First-principles data

With r2SCAN+rVV10 with the gap of HSE06, with independent particles, we obtain for Sb4O4BrF3 [P-1] a film extinction coefficient at 193 nm of 1.14 and a refractive index n of the film at 193 nm of 2.22.

Calculations on ZnZrTa2O8 (zinc zirconium tantalum oxide) [No. 2] with DFT-r2SCAN yield a magnetic moment of 0.0 μB per atom.

With DFT-r2SCAN, we obtain for Li2Rh3Si5 (lithium rhodium silicide) [No. 72] a ratio of the second-largest to the largest principal plasma energy of 0.97, a flat-surface solar absorptance of 48 %, a light transmittance τv of a layer of thickness 10 nm under daylight illumination of 30 %, a quasi-static Q_LSPR (−ε1/ε2) at 250 nm of 0.00, a power reflection coefficient at 250 nm of 42 % and a ΔR between polarizations at 250 nm of 5 points.

With DFT-r2SCAN, we obtain for the (331) surface of CuIn8O8 (copper indium oxide) [No. 225] a workfunction of 3.9 eV.

With DFT-r2SCAN, we obtain for PdSn4 [Ccce] a crystal density of 8.00 g/cm^3, a crystal binding energy relative to isolated atoms of 3.58 eV atom⁻¹ and a DOS at the Fermi level of 0.316 per eV per atom.

Calculations on Ca2VO4 [Pbam] with r2SCAN+U yield a V/N of 12 Å^3/atom.

Calculations on TaO (tantalum oxide) [No. 221] with DFT-PBEsol yield a formation energy of -2.1 eV atom⁻¹.

Calculations on the (100) surface of YPtSi3 (yttrium platinum silicide) [No. 107] with DFT-r2SCAN yield a specific surface energy of 1.0 J/m2.

With DFT-r2SCAN, we obtain for Li3Be3As2P [No. 63] a max. principal κL (300 K, BTE, r2SCAN) of 3.79 W m⁻¹ K⁻¹.

Calculations on the (111) surface of TiSn4S6 (titanium tin sulfide) [No. 9] with r2SCAN+rVV10 yield a specific surface energy of 0.3 J/m2.

With DFT-r2SCAN, we obtain for La3Be2P4N11 [No. 100] a V/N of 12 Å^3/atom.

With DFT-HSE06, we obtain for GaVO4 (gallium vanadium oxide) [No. 63] a calculated minimum vertical gap between the valence and conduction bands of 4.84 eV.